DFT results

| compound | space group | method | density of electronic states g(E) within roughly 0.2 eV on either side of the Fermi level [states/eV per atom] |
|---|---|---|---|
| rhombohedral Ge3C | R-3m, No. 166 | TM | 0.085 |
| tetragonal PtCu6Zn | P4/mmm, No. 123 | LDA (VWN) | 0.291 |